DFT (PBEsol) predicts that a 2D slab of TaSe2 (tantalum diselenide) (remark: without LO-TO splitting) has an ω_max(Γ) of 260 cm-1.
DFT (PBEsol) gives IrWO4 (Cmmm) (at 5 GPa) a volume per atom of 10.7 Å^3/atom.
PET-OMAD-S (machine-learned potential) gives HgGeNAs (P3m1) a c44 of 19.23 GPa, a ν_H of 0.316, a longitudinal wave velocity of the polycrystalline aggregate of 3.774 km s⁻¹, an aggregate shear-wave velocity V_S of 1.956 km s⁻¹ and a Debye temperature (elastic) of 241.8 K.
MACE-MPA-0 (machine-learned potential) predicts that Cs6OCl4 (R-3c) (+2% uniaxial strain along [0001], other dimensions held) has an E_strained − E_unstrained of 1.187 meV per atom and a tension-positive uniaxial stress of 0.459 GPa.
DFT (r2SCAN) gives Na2Co2C2O7 (Cc) a magnetization M of 0.00 μ_B/atom.
DFT (PBEsol) predicts that NaGe2 (P-3m1) has a density of 4.013 g cm⁻³, a mean distance to the closest neighbouring atom of 2.682 Å, a cell parameter a of 4.007 Å, a c lattice constant of 5.005 Å and a mean distance between the sodium site and the 6 closest atoms of 3.102 Å.
DFT (PBEsol) gives ordered ScVGe0.5Si0.5 (P4mm) (+2% uniaxial strain along [100], other dimensions held) a magnetization M of 0.11 μ_B/atom.
DFT-LDA predicts that CuInO2 (copper indium oxide) (R3m) has a theoretical band gap of 0.00 eV.
DFT (PBE) gives AgSn (Pm-3m) (on the lattice of AgPb) a mean distance to the closest neighbouring atom of 3.167 Å and a mean distance between the tin site and the 8 closest atoms of 3.167 Å.
DFT (PBEsol) gives HfVO4 (I-4m2) (started as F222) a magnetization M of 0.17 μ_B/atom.
PBE+U gives Rb2MnOF4 (Cmcm) a largest on-site spin moment of 2.820 Bohr magnetons.
DFT (PBEsol) gives Al2TaNbO8 (Cm) (+1.2% biaxial strain in the (001) plane) an average electron effective mass of 1.52 m_0.
PBEsol+D3(BJ) gives MgZn3Se4 (P3m1) a volume per atom of 23.2 Å^3/atom.
DFT (PBEsol) gives LiAgIn2S4 (I-4) (on the lattice of LiAgIn2Se4) a B_0 of 24 GPa.
rVV10 gives B2NP (P-6m2) a c44 of 7.10 GPa.
EAM (force field) predicts that CoAl (cobalt aluminide) (P2_13) (+3% biaxial strain in the (111) plane) has a volume per atom of 11.3 Å^3/atom.